## amorphous InGaZnO4, In atom (neighbours O at 2.11, 2.14, 2.15, 2.15, 2.18 and 2.34 Å; nearest metal Ga at 3.07 Å; 4.5 Å from the defect) at interstitial H (charge 0; as H on metal; nearest metals Zn at 1.7 Å, In at 2.1 Å, In at 2.7 Å, In at 3.1 Å and Ga at 3.3 Å)
LAK on r2SCAN geometries results
remark: a learned potential made the glass; the structure isn't a minimum in HSE06; the isotropic part lacks core polarization; this form is never the stable one in HSE06
isotropic ¹¹⁵In hyperfine coupling: -45.2 MHz
principal ¹¹⁵In hyperfine value (smallest in size): -34.4 MHz
principal ¹¹⁵In hyperfine value (middle in size): -50.5 MHz
principal ¹¹⁵In hyperfine value (largest in size): -50.7 MHz